crystal & system & functional & remark & result \\
\hline
an NbOI2-type monolayer of TiOF2 & lowest form kept from a search in a 1×1 cell, on the polar form's lattice, space group P21/m & r2SCAN+rVV10 & not checked against measurements; the polar form is unstable; only roughly relaxed, and may have returned to the polar or another known form & relative energy (polar phase set to zero) -58.00 meV per 8-atom cell; magnitude of the dipole potential step across it 0.00 V; thickness from atomic positions (z$_{max}$ − z$_{min}$) 2.43 Å \\
ordered monolayer of NbOI$_2$-type NbOFCl with alternating Cl and F bridges whose metals pair up across Cl & lowest form kept from a search in a 2×1 cell, on the polar form's lattice, space group P2/m & r2SCAN+rVV10 & not checked against measurements; only roughly relaxed, and may have returned to the polar or another known form & relative energy (polar phase set to zero) -5 meV per 8-atom cell; magnitude of the dipole potential step across it 0.00 V; thickness from atomic positions (z$_{max}$ − z$_{min}$) 3.90 Å \\
ordered monolayer of NbOI$_2$-type NbOClBr with alternating Cl and Br bridges whose metals pair up across Cl & in a form with the cell's two metals shifted opposite ways, on the polar form's lattice & DFT-PBEsol & not checked against measurements & relative energy (polar phase set to zero) 7.49 meV per 8-atom cell \\
an NbOI2-type monolayer of TiOBr2 & in a form with the cell's two metals shifted opposite ways, on its own relaxed lattice & DFT-PBEsol & not checked against measurements & relative energy (polar phase set to zero) 5.33 meV per 8-atom cell \\
an NbOI2-type monolayer of NbOI2 & at -2% strain along the halogen-bridged axis with the other axis held, in a form with the cell's two metals shifted opposite ways, on the polar form's lattice & DFT-r2SCAN & not checked against measurements & relative energy (polar phase set to zero) 5.57 meV per 8-atom cell \\